In5GaP2Sb4 (Cm, #8), neutral Cu interstitial defect, 24-atom cell, chemical potentials of the pure elements | r²SCAN | defect formation enthalpy ΔHf 1.50 eV
HfAgCuIn, (110) film, about 14 Å thick, with Au for the outermost Ag | HSE | average DOS within approximately ±0.2 eV of the Fermi level 0.292 states/eV per atom
RhBi4(110) slab (P4/nbm, #125), 13.3 Å slab | HSE12s | E_vac − EF 4.04 eV
Rh2In2Sn (P-3m1), (10-10) surface, 3.8 Å film | HISS+SOC | calculated Eg 0.00 eV
Pd13Al9 (P-3m1, #164), Al-site Zn (site 1 of 3), 1 out of 18 | r²SCAN (remark: doubtful) | substitutional energy 0.67 eV
Pb4SnS4Se (Cm, #8), neutral S monovacancy (site 1 of 4), 30-atom cell, chemical potentials of the pure elements | r²SCAN | defect formation enthalpy ΔHf 2.45 eV
NiZnAs(001) slab (P4/nmm, #129), 11.0 Å slab | HSE (remark: doubtful: it includes the strain energy of another functional's geometry) | E_surf 1.00 J m-2
Sr2Ti2AsSbOF2(100) slab (I4mm, #107), 8.1 Å slab | HSE | E_vac − E_VBM 2.68 eV
Ti5Ru4Zn (P4/mmm, #123) | HSE (remark: doubtful: it includes the strain energy of another functional's geometry) | E_f -0.83 eV atom⁻¹
AlBNP (Pmc21, #26), B-site Ge, 1 out of 8 | MACE-MPA-0 (machine-learned potential) | substitutional energy 1.06 eV
Zr2TiO6 (P42/mnm), (100) surface, 4.8 Å film | HSE | E_surf 0.96 J m-2
Cs2Ni3Te4 (Fmmm), (110) surface, 5.7 Å film | r²SCAN | E_surf 0.51 J m-2